Computed values

1. Ti4Ir3 (P-1), (001) surface, 11.7 Å film: hybrid DFT (HSE06) (remark: doubtful: it includes the strain energy of another functional's geometry) surface energy 2.1 J/m²
2. magnesium sesquicarbide (C2/m), (0 1 0) surface plane, 14.0 Å thick layer: HSE03 (remark: doubtful: it includes the strain energy of another functional's geometry) surface energy 0.7 J/m²
3. intermetallic CaNi₂In₂ (C2/m), (0 1 0) surface plane, 9.9 Å thick layer: HSE12s (remark: doubtful: it includes the strain energy of another functional's geometry) surface energy 1.0 J/m²
4. Ti3TaIn2 (P4/mmm), (110) surface, 7.0 Å film: DFT (r2SCAN) surface energy 1.8 J/m²
5. intermetallic RuCuAl₄ (P4/nbm), (1 0 1) surface plane, 11.7 Å thick layer: DFT (r2SCAN) (remark: doubtful: it includes the strain energy of another functional's geometry) surface energy 1.4 J/m²
6. Cu2Sn3 (R-3c), (0001) surface, 10.5 Å film: HISS (remark: doubtful: it includes the strain energy of another functional's geometry) surface energy 0.8 J/m²
7. magnesium scandium nitride (Mg₂Sc₆N) (Fm-3m), (1 1 1) surface plane, 10.4 Å thick layer: HISS (remark: doubtful: it includes the strain energy of another functional's geometry) surface energy 1.3 J/m²
8. Sc2MnRh3 (Cmmm), (100) surface, 8.7 Å film: DFT (r2SCAN) surface energy 1.9 J/m²
9. intermetallic TaIr₅ (Cmmm), (0 1 0) surface plane, 5.8 Å thick layer: WC (remark: doubtful: it includes the strain energy of another functional's geometry) surface energy 2.9 J/m²
10. Ti₆CBi₂ (I4/mmm), (1 0 1) surface plane, 9.7 Å thick layer: WC (remark: doubtful: it includes the strain energy of another functional's geometry) surface energy 1.4 J/m²
11. CaPd4P2 (P42/mnm), (001) surface, 5.5 Å film: r2SCAN+D3(BJ) surface energy 1.6 J/m²
12. intermetallic Y₂ScAg (P4/mmm), (1 1 0) surface plane, 4.9 Å thick layer: DFT (PBEsol) surface energy 1.0 J/m²
13. scandium zinc gallium germanide (Sc₃ZnGa₃Ge₂) (P-62m), (10-10) surface plane, 11.8 Å thick layer: hybrid DFT (HSE06) (remark: doubtful: it includes the strain energy of another functional's geometry) surface energy 1.0 J/m²
14. magnesium yttrium copper phosphide (MgYCuP₂) (P3m1), (11-20) surface plane, 8.0 Å thick layer: hybrid DFT (HSE06) surface energy 1.1 J/m²
15. intermetallic Mg₂La₃In₄ (C2/m), (0 1 0) surface plane, 7.4 Å thick layer: DFT (PBEsol) surface energy 1.0 J/m²
16. V4NiGa (Cmmm), (010) surface, 6.2 Å film: DFT (PBEsol) surface energy 3.5 J/m²